r²SCAN predicts that tetragonal TiMnSb (P4/nmm) has a volume of 17.2 Å³ per atom. SCAN+rVV10 gives rhombohedral MgTi3Ru4 (R-3m) (-1% (0001) biaxial strain) a calculated band gap of 0.00 eV. BEEF-vdW predicts that orthorhombic Ni3Sn2Sb (Cmcm) has a formation energy of -0.25 eV per atom. HSE06+D3(BJ) gives TaPt2Se3Te3 (Cm) (at 2 GPa) a density of states within about 0.2 eV of the Fermi level of 0.396 states/eV per atom.